Computed values

HSE06 gives LaSi3Ge2 in #44 a V/N of 19.5 Å³/atom.
HISS predicts that Cu2SrBaSb2 in #44 has a V/N of 27.9 Å³/atom.
HSE12 gives TiWHf2Si4 in #25 (at the lattice parameters of Nb2WTiSi4) a theoretical bandgap energy of 0.00 eV.
PET-OMat-S (machine-learned potential) gives AlNbO4 (aluminium niobate) in #216 (remark: without LO-TO splitting) a highest phonon wavenumber at q = 0 (without LO–TO splitting) of 1015 cm⁻¹.
B3PW91 predicts that Sr3Al2O6 (tristrontium aluminate) in #139 (+1.6% biaxial strain in (001), no Poisson relaxation) has a theoretical minimum vertical band gap of 4.302 eV. When unstrained Sr3Al2O6 (Pa-3) is measured, the band gap is 6.3 eV.
r2SCAN+SOC predicts that Sr2Ca2Cd2P2BiSb in #8 has an E_form of -1.01 eV/atom.
rVV10 gives C2H3AgClN in #11 (3 GPa) a lowest optical-branch frequency at the BZ center (negative for an imaginary mode) of 34.09 cm⁻¹.
r2SCAN predicts that Al2PtRh in #123 has a lowest optical-branch frequency at the BZ center (negative for an imaginary mode) of 92.33 cm⁻¹.
PBEsol predicts that TlGeGaF6 in P3 (on the lattice of TlSnGaF6) has a lowest optical-branch frequency at the BZ center (negative for an imaginary mode) of 44.11 cm⁻¹, a direction-averaged optical dielectric constant of 2.767, a static refractive index n(0) averaged over directions of 1.663 and a birefringence n∥ − n⊥ relative to the optic axis of -0.074.
PBEsol predicts that InLuRb2I6 in #225 has an orientationally averaged effective hole mass (harmonic average) of 0.445 m_e and a highest Γ-point phonon frequency of the simulation cell of 129.5 cm⁻¹.
r2SCAN gives RhMnHf2 in #123 (+1.6% [110] uniaxial strain) a lowest optical-branch frequency at the BZ center (negative for an imaginary mode) of 80.20 cm⁻¹.
r2SCAN+rVV10 gives Ti2PtS3Se3 in #156 a mass per unit volume of 5.537 g/cc, a ⟨dNN⟩ of 2.456 Å, a length of lattice vector a of 3.532 Å, a c lattice constant of 17.32 Å and a ⟨d⟩ from the Ti site to its 6 NNs of 2.498 Å.